First-principles data

r²SCAN run on monoclinic WO3 (P21/c), Ni substituting for W (site 2 of 2), 1 in 8 finished: average distance from the dopant site to its 6 nearest neighbors = 1.849 Å, volume change per atom = -4.662 %
r²SCAN run on rocksalt silver bromide, oxygen on the bromine site (O_Br), 1/16 substitution finished: average distance from the dopant site to its 6 nearest neighbors = 2.362 Å, volume change per atom = -2.850 %
r²SCAN run on orthorhombic Pd3Se (No. 63), nitrogen on the selenium site (N_Se), 1/8 substitution finished: average distance from the dopant site to its 6 nearest neighbors = 2.309 Å, volume change per atom = -2.921 %
r²SCAN run on rocksalt lead selenide, platinum on the lead site (Pt_Pb), 1/16 substitution (remark: doubtful) finished: average distance from the dopant site to its 6 nearest neighbors = 2.704 Å
GGA-PBEsol run on Co4N (Pm-3m), Cl substituting for N, 1 in 8 (remark: doubtful: a label or description may not fit the structure that was computed) finished: average distance from the dopant site to its 6 nearest neighbors = 2.236 Å
r²SCAN run on tetragonal Ta3Nb4N7 (No. 139), bismuth on the niobium site (Bi_Nb) (site 1 of 2), Bi doping level: 25% finished: average distance from the dopant site to its 6 nearest neighbors = 2.824 Å, volume change per atom = 13.39 %
r²SCAN run on rocksalt tin selenide (No. 225), beryllium on the tin site (Be_Sn), 1/27 substitution finished: average distance from the dopant site to its 6 nearest neighbors = 2.826 Å
r²SCAN run on tetragonal CdSn3Te4 (No. 123), copper on the tin site (Cu_Sn) (site 1 of 2), 1/12 substitution (remark: doubtful: a label or description may not fit the structure that was computed) finished: average distance from the dopant site to its 6 nearest neighbors = 3.039 Å
r²SCAN run on cubic zirconium vanadate (No. 205), rhenium on the zirconium site (Re_Zr), 1/4 substitution (remark: doubtful) finished: average distance from the dopant site to its 6 nearest neighbors = 1.909 Å
r²SCAN run on orthorhombic Pb3SnSSe3 (No. 25), arsenic on the selenium site (As_Se) (site 2 of 3), 1/12 substitution finished: average distance from the dopant site to its 6 nearest neighbors = 2.974 Å
r²SCAN run on trigonal lead germanate (Pb5Ge3O11) (No. 143), antimony on the lead site (Sb_Pb) (site 7 of 9), 1/15 substitution finished: average distance from the dopant site to its 6 nearest neighbors = 2.543 Å, volume change per atom = -0.655 %
r²SCAN run on AgSn4Sb5 (I4/mmm), Ge substituting for Sn (site 2 of 2), 1 in 20 finished: average distance from the dopant site to its 6 nearest neighbors = 2.922 Å
HSE run on rhombohedral SnZrCl6 (No. 148), copper on the tin site (Cu_Sn), 1/4 substitution (remark: doubtful: a label or description may not fit the structure that was computed) finished: average distance from the dopant site to its 6 nearest neighbors = 2.678 Å
GGA-PBEsol run on Cs2NaYbCl6 (Fm-3m), Sr substituting for Na, 1 in 4 finished: average distance from the dopant site to its 6 nearest neighbors = 2.763 Å
r²SCAN run on triclinic copper(II) tantalate (CuTa2O6) (No. 2), titanium on the tantalum site (Ti_Ta), 1/8 substitution (remark: not the ground state; doubtful: the cell may not be fully relaxed) finished: average distance from the dopant site to its 6 nearest neighbors = 2.010 Å
r²SCAN run on trirutile Ta2VO6, rhenium on the tantalum site (Re_Ta), 1/8 substitution (remark: not the ground state; doubtful: the run may have ended in a false, metastable or unconverged electronic or spin state) finished: average distance from the dopant site to its 6 nearest neighbors = 2.030 Å
r²SCAN run on rhombohedral Ba2AgO6I (No. 148), bromine on the iodine site (Br_I), 1/4 substitution (remark: doubtful) finished: average distance from the dopant site to its 6 nearest neighbors = 1.839 Å
r²SCAN run on trigonal Ti3Nb2W2N7 (No. 156), lead on the tungsten site (Pb_W) (site 2 of 2), Pb doping level: 25% (remark: doubtful: the result may have an error that comes from the set-up or the analysis) finished: average distance from the dopant site to its 6 nearest neighbors = 2.809 Å